LaAgZnAl2 (Imm2, no. 44); DFT (PBEsol); ΔEf: -0.39 eV atom⁻¹
Hg3SSeTe (P3m1, no. 156); PET-OMat-S (machine-learned potential) (remark: without LO-TO splitting); ω_max(Γ): 229 1/cm
InB4P3As2 (R3m, no. 160), at 1.5 GPa; SevenNet-0 (machine-learned potential); volume per atom: 14.9 Å³/atom
orthorhombic RuB2; r2SCAN meta-GGA (remark: without LO-TO splitting); ω_max(Γ): 833 1/cm